DFT results

compound, symmetry, case, measured, theory, remark, workfunction [eV]
ScNbC2, R-3m, "(11-20) surface, 4.8 Å thin film", -, PBEsol, -, 3.84
WNbSi4, I41/amd, "(001) surface, 8.0 Å thin film", -, PBEsol, -, 4.34
CoFe, -, "(11-20) film, approx. thickness 9 Å, Mo instead of the outermost Fe", -, PBE, doubtful, 4.12
PdNiSi2, Pmn21, "(100) surface, 6.8 Å thin film", -, PBE, -, 4.61
WMoC2, P-3m1, "(10-10) surface, 10.1 Å film", -, PBE, -, 4.55
TiGeSi, Fdd2, "(100) surface, 7.3 Å film", -, PBE, -, 3.97
TaNb3Ru4, -, "(010) film, film thickness ~12 Å, plane indexed on the ordered lattice, Ti replacing the outermost Nb atoms", -, r2SCAN, -, 3.61
trigonal Te, P3121, "(0001) surface, 9.9 Å film", "Te (hexagonal, P3121): work function 4.95 eV", PBEsol, -, 4.51
ScAu2, -, "(001) film, ~13 Å thick", -, PBEsol+SOC, -, 4.93
B27 titanium monosilicide, -, "(100) surface, 6.5 Å thin film", -, vdW-DF-C09, -, 2.83
Ti3CN2, I4/mmm, "(001) surface, 19.1 Å thin film", -, LDA, -, 3.44
TiS (titanium(II) sulfide), -, "(11-20) film, approx. thickness 8 Å, O instead of the outermost S", -, r2SCAN, doubtful, 2.98
MoRuAl4, Cmmm, "(100) surface, 4.5 Å thin film", -, vdW-DF-cx, -, 4.28
FeSi-type RuSi, P213, "(001) surface, 16.6 Å film", -, r2SCAN, -, 4.65
TiNi2AuZn2, P4mm, "(110) surface, 8.4 Å thin film", -, r2SCAN+rVV10, doubtful, 4.66
hcp technetium, P63/mmc, "(10-10) surface, 7.1 Å thin film", Tc (P63/mmc): work function 4.58 eV (polycrystal), r2SCAN, -, 4.48
Mn2CoNiP2, P21/m, "(010) surface, 3.4 Å thin film", -, PBEsol, -, 4.63
AuCu3-type LaPd3, -, "(111) surface, 12.2 Å thin film", -, PBE, -, 3.63
LiFeAs, P4/nmm, "(100) surface, 7.6 Å film", -, PBE, -, 4.11
TaNbFe4Al2, R-3m, "(11-20) surface, 8.4 Å thin film", -, optB88-vdW, doubtful, 4.39
Ni3Al4, C2/m, "(001) surface, 4.6 Å thin film", -, PBE, -, 4.39
TaNb3, Fm-3m, "(110) surface, 9.4 Å thin film", -, WC, -, 4.93
CuO (copper(II) oxide), -, "(101) film, approx. thickness 8 Å, Se instead of the outermost O", -, PBEsol, -, 4.96
Ta2NbC3, P-3m1, "(10-10) surface, 11.0 Å film", -, PBE, -, 4.21
Cu4Zn, I4/m, "(110) surface, 8.2 Å film", -, r2SCAN+D4, -, 4.25
OsRuAl4, C2/m, "(100) surface, 4.2 Å thin film", -, HSE06, "doubtful: the k-mesh, or the interpolation on it, may be too coarse", 3.26
monoclinic titanium monoxide, -, "(010) surface, 6.1 Å thin film", TiO (phase not stated): work function 4.7 eV (photoemission spectroscopy), r2SCAN, -, 2.72
Sn3CGe2, P3m1, "(11-20) surface, 6.1 Å thin film", -, LDA, -, 4.77
HfZrN2, I41/amd, "(001) surface, 4.5 Å film", -, PBE, -, 2.75
CrB, -, "(001) film, about 9 Å thick, with Mo for the outermost Cr", -, r2SCAN, -, 4.17
RuIn3, P42/mnm, "(001) surface, 10.8 Å thin film", -, r2SCAN, -, 4.36
Sc2Pb, -, "(10-10) film, ~9 Å thick", -, PBE, -, 3.56